Simulation summary

Q: What does G0W0@r2SCAN give for SiHCl3 in Pnma (start: r²SCAN)?
A: The least direct gap by G0W0 from r2SCAN is 9.83 eV and the excess of the least direct gap over the band gap by G0W0 from r2SCAN is 0.03 eV.

Task: estimate the r2SCAN result for W4MnFeB4 in P4/mbm.
Answer: density 13.97 g/cm³, cohesive energy 6.86 eV/atom and states at Fermi level 0.254 per eV per atom

Task: estimate the r2SCAN+rVV10 result for LiCrO2 in P63mc.
Answer: net magnetic moment 0.0 μB/atom

Q: What does r2SCAN+rVV10 give for Cs3Ru4P4 in P4mm (spin polarization neglected)?
A: The formation energy is -0.6 eV/atom.

Task: estimate the r2SCAN result for CaYF5 in P4/mmm.
Answer: net magnetic moment 0.0 μB/atom

Task: estimate the r2SCAN+rVV10 result for KFeBr4 in Pnma.
Answer: energy to give off solid Br 0.79 eV per Br atom and mass that the first step gives off as Br 19.3 %

Task: estimate the HSE06 result for Cs2NaTlW2O8 in P3m1.
Answer: net magnetic moment 0.0 μB/atom

Q: What does r2SCAN give for Ba(IO3)2 (barium iodate) in C2/c?
A: The density is 4.81 g/cm³, the energy above competing phases is -142 meV/atom and the cohesive energy is 3.54 eV/atom.
As measured, it has a density of 5.23 g/cm³ (293 K).